formula, case, theory, remark, result
gas-phase reaction MgCp2(py) → MgCp2 + pyridine, py: pyridine, r2SCAN-D4//PBE0-D3(BJ), not checked against measurements, BDE at 298 K 39.3 kJ mol⁻¹
the gas-phase reaction AsH2(hmds) → AsH2 + hmds, hmds: bis(trimethylsilyl)amido, ωB97M-V//PBE0-D3(BJ), not checked against measurements, BDE at 298 K 285.1 kJ mol⁻¹; Gibbs free energy of reaction at 298 K and 1 bar 227 kJ mol⁻¹; Gibbs free energy of reaction at 500 K and 1 bar 189 kJ mol⁻¹; Gibbs free energy of reaction at 700 K and 1 bar 151 kJ mol⁻¹